Calculated properties

| compound | system | functional | remark | result |
|---|---|---|---|---|
| hydroxylated monoclinic HfO2(-111) surface with 2.3 terminal and 2.3 bridging OH groups per nm² | reaction Mo(CO)6 → MoC6O6* (in which the surface's O-H bond parts), 1.31 nm² cell | ωB97M-V//r2SCAN+rVV10 | r2SCAN+rVV10 missed its lab check on barriers | activation energy from the adsorbed state 0.81 eV; transition-state energy referenced to the reactants at infinite separation -0.15 eV |
| bare Ru(0001) | reaction C5H9O2* + H2 → tBuCOOH + H* at a full inhibitor layer of pivalic acid (bound by tBuCOOH → C5H9O2* + ½ H2; 3.8 per nm²), 1.57 nm² cell | r2SCAN+rVV10 | this method missed its lab check on layers' densities and losses; a bond of the adsorbed molecule is much longer than in the gas | activation energy from the adsorbed state 0.75 eV |
| O-Mo(C6H6)(C6H6·H)*-decorated amorphous Ta2O5 (4.7 OH per nm²), made by O-H* + Mo(C6H6)2 → O-Mo(C6H6)(C6H6·H)* | reaction Mo(C6H6)(C6H6·H)* + H2 → Mo(C6H6·H)(H2)* + C6H6 (with the co-reactant's H-H bond parted), 1.27 nm² cell | HSE06-D3(BJ)//r2SCAN+rVV10 | not checked against measurements; a lower path may exist; from a constrained structure, not a true saddle; one patch of a glass that a learned potential made; the slab has a lower form | activation energy from the adsorbed state 0.95 eV; transition-state energy referenced to the reactants at infinite separation 0.85 eV |
| bare TiN(100) surface | reaction [C3H7O]* + MoCl5 → Cl* + [C3H7O]MoCl4 at a full inhibitor layer of isopropanol (bound by iPrOH → C3H7O* + ½ H2; 5.0 per nm²), 1.78 nm² cell | optB88-vdW//r2SCAN+rVV10 | not checked against measurements; from a constrained structure, not a true saddle; the adsorbed precursor is ionized, so this holds only at about one per cell | activation energy from the adsorbed state 2.99 eV |
| clean (111) facet of Cu | reaction HfCp2Me2 → Hf(C5H5)2Me* + Me* (HfCp2Me2 = bis(cyclopentadienyl)dimethylhafnium), 0.88 nm² cell | optB88-vdW//r2SCAN+rVV10 | r2SCAN+rVV10 missed its lab check on barriers; an approximate top, which may be no true saddle; an unconfirmed saddle | activation energy from the adsorbed state 0.78 eV; transition-state energy referenced to the reactants at infinite separation -0.09 eV |
| clean (110) facet of W | reaction [C4H9S]* + Mo(C6H6)2 → [C4H9S]Mo(C6H6)* + C6H6 at a full inhibitor layer of butanethiol (bound by BuSH → C4H9S* + ½ H2; 6.1 per nm²), 1.48 nm² cell | r2SCAN+rVV10 | not checked against measurements; from a constrained structure, not a true saddle | activation energy from the adsorbed state 9.14 eV |
| wurtzite CoO(0001) with 5.7 bridging OH per nm² (a model of cobalt's native oxide), carrying the product of MoOF4 → MoOF3* + F* | reaction MoOF3* + H2 → MoHOF2* + HF, 1.40 nm² cell | HSE06-D3(BJ)//r2SCAN+rVV10 | not checked against measurements; a lower path may exist; a spin crossing wasn't calculated; the precursor's own reaction is doubtful; the products lie above the transition state; the saddle covers only part of the step | activation energy from the adsorbed state 1.52 eV; transition-state energy referenced to the reactants at infinite separation 1.40 eV |
| bare cubic-phase TaN(100) with a distortion | reaction C4H10O3P* + H2O → BuPO3H2 + OH* at a full inhibitor layer of butylphosphonic acid (bound by BuPO3H2 → PC4H10O3* + ½ H2; 5.2 per nm²), 1.54 nm² cell | optB88-vdW//r2SCAN+rVV10 | r2SCAN+rVV10 missed its lab check on layers' densities and losses; the ideal slab's distortion is peculiar to this cell; the reference surface relaxed to a lower form | activation energy from the adsorbed state 0.41 eV; transition-state energy referenced to the reactants at infinite separation 0.27 eV |